Formula, Symmetry, Functional, Remark, Result, expt.
Y2Pd6B, Fm-3m, DFT (PBEsol), -, average volume per atom 15.8 A^3/atom, -
CsTc2As2, I4/mmm, r2SCAN meta-GGA, the magnetic order is undecided, total magnetic moment per atom 0.23 μB per atom, -
CdIBr, Pmc2_1, r2SCAN with spin-orbit coupling, -, "α_R (CBM, r2SCAN) 0.42 eV Å; single-axis share of the spin texture at the conduction band minimum in r²SCAN 74 %; overall weight of one spin axis in the CB-edge spin texture with the r2SCAN meta-GGA 74 %; r2SCAN VBM valley splitting 0.000 meV", -
BaPt2Ge2, P4/nmm, r2SCAN+rVV10, -, crystal density 10.84 g/cm3; energy relative to competing phases 24 meV per atom; cohesive energy of the solid 5.33 eV atom⁻¹; DOS at the Fermi level 0.46 per eV per atom, -
InZrS3Cl, P2_1/m, r2SCAN meta-GGA, -, average volume per atom 25.1 A^3/atom, -
RbNi2Se3, R-3m, r2SCAN meta-GGA, -, E_form -0.65 eV atom⁻¹, -
YRh2Si2, I4/mmm, r2SCAN meta-GGA, -, average volume per atom 16.2 A^3/atom, -
Au2(SO4)3, P-1, r2SCAN+rVV10, -, E_form -0.92 eV atom⁻¹, -
Tc3B4C, P-6m2, r2SCAN meta-GGA, -, total magnetic moment per atom 0.00 μB per atom, -
Ba2HfS4, I4/mmm, r2SCAN+rVV10, -, frequency of the lowest Γ-point optical mode 61 1/cm; highest optical phonon frequency for q → 0 including the nonanalytic term 427 1/cm, -
HoTcB2, Pnma, "a learned potential, Reuss's bound at 300 K, on a structure that the potential relaxed and DFT didn't", -, MLIP-predicted bulk modulus (Reuss average) at room temperature 194 GPa, -
AuTeSe, P2/c, r2SCAN+rVV10, -, total magnetic moment per atom 0.00 μB per atom, -
Sr3PbO4, Fmm2, r2SCAN meta-GGA, -, hole effective mass in the heaviest direction 2.207 m₀; splitting between the top two valence bands at the VBM 1.97 eV, -
PtZn4Tl6S4, P3m1, "r2SCAN, for the best-conducting or the mean polarisation", above a zero of ε1 at 3.44 eV that is too damped to count, lowest plasmon energy for the electric field along the most conductive direction or averaged over directions 11.84 eV, -
β-SrCN2, -, r2SCAN+rVV10, -, E_form -1.01 eV atom⁻¹, SrCN2 (phase not stated): formation enthalpy = -72.5 kcal/mol (298 K)
imiterite (Ag2HgS2), P21/c, r2SCAN meta-GGA, -, E_form -0.16 eV atom⁻¹, -